Calculated properties

DFT-PBEsol predicts that MgGe$_3$S$_2$Se$_2$ (R$\bar{3}$m, No. 166) has a V/N of 20.1 Å³ per atom.
DFT (LDA) gives Cs$_2$KRbSeS (I2$_1$2$_1$2$_1$, No. 24) a highest Γ-point phonon frequency of the simulation cell of 170.3 cm^-1.
DFT-r2SCAN predicts that AgZnSH (R$\bar{3}$m, No. 166) (in the NaZnSH lattice) has a lowest q = 0 optical phonon frequency ν$_{opt}$ (minus sign if imaginary) of -98.03 cm^-1, an average high-frequency dielectric constant of 6.829, an isotropically averaged refractive index n(λ → ∞) of 2.613 and a birefringence Δn (n$_e$ − n$_o$) of 0.019.
DFT (LDA) predicts that BaPtF6 (R-3m) has an E$_{form}$ of -2.85 eV per atom.
DFT-HSE06 gives Ta$_5$V (P4/mmm, No. 123) (-1.5% strain applied along the [110] axis) a calculated energy band gap of 0.00 eV.
DFT (LDA) predicts that SrAu2PdGe (Imm2) (remark: doubtful: it includes the strain energy of another functional's geometry) has an E$_{form}$ of -0.53 eV per atom.
DFT-r2SCAN gives ZrGe5N8 (R-3m) (remark: doubtful) a lattice thermal conductivity parallel to c (300 K) of 10.60 W/mK.
HSE03+SOC gives LaLu$_2$Zn (P4mm, No. 99) (in the LaSc$_2$Zn lattice) a density of states within about 0.2 eV of the Fermi energy of 0.865 states/eV per atom and a ⟨v$_F$⟩ of 3.027 10⁵ m/s.